| Crystal | Case | Method | Remark | Result |
|---|---|---|---|---|
| gas-phase reaction InEtCl2 → InCl2 + Et | - | CCSD(T)//PBE0-D3(BJ) | not checked against measurements | bond dissociation enthalpy at 298 K 247.1 kJ/mol |
| the gas-phase reaction ZrCl4(NHMe2) → ZrCl4 + HNMe2 | - | ωB97M(2)//PBE0-D3(BJ) | not checked against measurements | bond dissociation enthalpy at 298 K 109.3 kJ/mol |
| gas-phase reaction SiF4(NHMe2) → SiF4 + HNMe2 | - | CCSD(T)//PBE0-D3(BJ) | not checked against measurements | bond dissociation enthalpy at 298 K 50.2 kJ/mol |
| gas-phase reaction RhCp(CO)(thf) → RhCp(thf) + CO | thf: tetrahydrofuran | ωB97M(2)//PBE0-D3(BJ) | not checked against measurements | bond dissociation enthalpy at 298 K 227.2 kJ/mol |
| the gas-phase reaction SbCl2(NEt2) → SbCl2 + NEt2 | - | CCSD(T)//PBE0-D3(BJ) | not checked against measurements | bond dissociation enthalpy at 298 K 238.9 kJ/mol |
| the gas-phase reaction TiCp2Cl2 → TiCp2Cl + Cl | - | CCSD(T)//PBE0-D3(BJ) | - | bond dissociation enthalpy at 298 K 318.1 kJ/mol |
| gas-phase reaction TaF5(NCMe) → TaF5 + MeCN | NCMe: acetonitrile | ωB97M(2)//PBE0-D3(BJ) | not checked against measurements | bond dissociation enthalpy at 298 K 94.6 kJ/mol |
| gas-phase reaction AlBr3(thf) → AlBr3 + THF | thf: tetrahydrofuran | ωB97M(2)//PBE0-D3(BJ) | this method missed its lab check | bond dissociation enthalpy at 298 K 150.6 kJ/mol |
| gas-phase reaction HfI2 → HfI + I | - | PBE0-D3(BJ) | not checked against measurements; spin-orbit coupling is treated only roughly | bond dissociation enthalpy at 298 K 378.4 kJ/mol; reaction entropy at 298 K and 1 bar 130 J/(mol K) |
| gas-phase reaction NH3 → NH2 + H | - | CCSD(T)//PBE0-D3(BJ) | not checked against measurements | bond dissociation enthalpy at 298 K 445.8 kJ/mol |
| gas-phase reaction Ta(NEt2)5 → Ta(NEt2)4 + NEt2 | - | PBE0-D3(BJ) | not checked against measurements | bond dissociation enthalpy at 298 K 242.2 kJ/mol; reaction entropy at 298 K and 1 bar 260 J/(mol K) |
| gas-phase reaction Ta(NMe2)2 → Ta(NMe2) + NMe2 | - | ωB97M-V//PBE0-D3(BJ) | not checked against measurements | bond dissociation enthalpy at 298 K 388.5 kJ/mol; Gibbs energy of reaction at 298 K and 1 bar 333 kJ/mol; Gibbs energy of reaction at 500 K and 1 bar 295 kJ/mol; Gibbs energy of reaction at 700 K and 1 bar 256 kJ/mol |
| gas-phase reaction Cr(CO)5(NMe3) → Cr(CO)5 + NMe3 | - | r2SCAN-D4//PBE0-D3(BJ) | this method missed its lab check | bond dissociation enthalpy at 298 K 129.0 kJ/mol |
| the gas-phase reaction Mo(CO)5(CNMe) → Mo(CO)4(CNMe) + CO | CNMe: methyl isocyanide | r2SCAN-D4//PBE0-D3(BJ) | this method missed its lab check | bond dissociation enthalpy at 298 K 170.1 kJ/mol |
| gas-phase reaction PCl2(NiPr2) → PCl2 + NiPr2 | - | ωB97M(2)//PBE0-D3(BJ) | not checked against measurements | bond dissociation enthalpy at 298 K 309.6 kJ/mol |
| gas-phase reaction In(CH2Ph)Cl2 → InCl2 + CH2Ph | - | CCSD(T)//PBE0-D3(BJ) | not checked against measurements | bond dissociation enthalpy at 298 K 212.5 kJ/mol |
| gas-phase reaction Pt(MeCp)2 → Pt(MeCp) + MeCp | - | PBE0-D3(BJ) | not checked against measurements | bond dissociation enthalpy at 298 K 317.0 kJ/mol; reaction entropy at 298 K and 1 bar 221 J/(mol K) |
| gas-phase reaction NbF4(SH) → NbF4 + SH | - | ωB97M-V//PBE0-D3(BJ) | not checked against measurements | bond dissociation enthalpy at 298 K 262.7 kJ/mol; Gibbs energy of reaction at 298 K and 1 bar 217 kJ/mol; Gibbs energy of reaction at 500 K and 1 bar 185 kJ/mol; Gibbs energy of reaction at 700 K and 1 bar 154 kJ/mol |
| gas-phase reaction Te(SMe)2 → Te(SMe) + SMe | - | PBE0-D3(BJ) | not checked against measurements | bond dissociation enthalpy at 298 K 207.8 kJ/mol; reaction entropy at 298 K and 1 bar 167 J/(mol K) |
| gas-phase reaction NiBr → Ni + Br | - | CCSD(T)//PBE0-D3(BJ) | a ground state's spin is unsure | bond dissociation enthalpy at 298 K 310.9 kJ/mol |
| gas-phase reaction ZnEt2(thf) → ZnEt2 + THF | thf: tetrahydrofuran | ωB97M-V//PBE0-D3(BJ) in PySCF | not checked against measurements | bond dissociation enthalpy at 298 K 35.3 kJ/mol |
| the gas-phase reaction Li(triaz) → Li + triaz | triaz: 1,3-diisopropyltriazenido | ωB97M(2)//PBE0-D3(BJ) | not checked against measurements | bond dissociation enthalpy at 298 K 366.0 kJ/mol |
| the gas-phase reaction Mo(CO)5(NCMe) → Mo(CO)5 + MeCN | NCMe: acetonitrile | ωB97M(2)//PBE0-D3(BJ) | this method missed its lab check | bond dissociation enthalpy at 298 K 130.0 kJ/mol |
| the gas-phase reaction InMe3(PH3) → InMe3 + PH3 | - | r2SCAN-D4//PBE0-D3(BJ) | this method missed its lab check | bond dissociation enthalpy at 298 K 31.6 kJ/mol |